crystal	space group	case	experiment	method	result
Ni6GaAl	P4/mmm	+3% biaxial strain in the (001) plane, other dimensions held	-	PBEsol	mean nearest-neighbour distance 2.529 Å; shortest Ga–neighbor distance in the first coordination shell 2.531 Å; distance from gallium to the furthest atom in its first coordination sphere 2.566 Å
SiSe2	I-42d	on the lattice of SiS2	-	revPBE	computed minimum direct band gap 2.239 eV
Mg5Eu9Ni4	P4/mmm	-	-	PBE+U	net magnetization 3.67 μB per atom
AgMo3	Pm-3m	-	-	LDA	C44 167.7 GPa; Poisson's ratio (Voigt–Reuss–Hill average) 0.331; speed of sound (longitudinal, polycrystalline) 6.012 km/s; polycrystalline transverse sound velocity 3.019 km/s; θ_D^el 407.7 K
HfNb7C2N6	Pmm2	-	-	r²SCAN	lattice parameter a 4.411 Å; lattice parameter b 4.418 Å; c 9.018 Å; density 8.853 g/cm3; mean nearest-neighbour distance 2.207 Å; shortest Nb–neighbor distance in the first coordination shell 2.193 Å
SiC	P6_3/mmc	-	-	PBEsol+D3	near-Fermi-level density of states (DOS, window half-width ≈ 0.2 eV) 0.106 states/eV per atom
CdMn2SnO6	R3	-	-	BLYP	atomic volume 12.4 Å³/atom
InAlSb2	Cm	-0.5% biaxial strain in the (100) plane	-	PBE	distance from indium to the furthest atom in its first coordination sphere 3.759 Å; relative change in the (100) interplanar spacing 0.477 %
LiScCl4	-	sheet	-	PBEsol	computed minimum direct band gap 3.061 eV
MoZr2C2N	P3m1	-	-	PBEsol	atomic volume 11.6 Å³/atom
NbMo5N6	C2/m	+3% uniaxial strain along [001]	-	PBEsol	near-Fermi-level density of states (DOS, window half-width ≈ 0.4 eV) 0.451 states/eV per atom; elastic strain energy 16.96 meV per atom; uniaxial stress (tension positive) 17.94 GPa
ZrSiO4	F-43m	-	ZrSiO4 (phase not stated): electronic permittivity 3.8 (refractive index squared); ZrSiO4 (zircon, I41/amd): refractive index 1.923 (at 589.3 nm, 293 K), size of the birefringence 0.062 (at 589 nm, hyacinth variety)	PBEsol	lowest zone-centre optic mode frequency (negative when imaginary) 48.66 cm^-1; mean electronic dielectric constant ε_∞ 2.317; long-wavelength index of refraction (isotropic average) 1.522; birefringence n_∥ − n_⊥ relative to the optic axis 0.000